r2SCAN+rVV10 gives triclinic Cr1 O6 Pd2 (P1̄, no. 2) a phonon free energy F_ph(50 K) of 75 meV/atom, a phonon free energy F_ph(100 K) of 73 meV/atom, a phonon free energy F_ph(200 K) of 67 meV/atom, a phonon free energy F_ph(298 K) of 53 meV/atom, a phonon free energy F_ph(600 K) of -21 meV/atom and a phonon free energy F_ph(1000 K) of -175 meV/atom.
r2SCAN+U gives tetragonal Cr2 O6 Re1 (P4₂/mnm, no. 136) a phonon free energy F_ph(50 K) of 79 meV/atom, a phonon free energy F_ph(100 K) of 78 meV/atom, a phonon free energy F_ph(200 K) of 73 meV/atom, a phonon free energy F_ph(298 K) of 61 meV/atom, a phonon free energy F_ph(600 K) of -8 meV/atom and a phonon free energy F_ph(1000 K) of -154 meV/atom.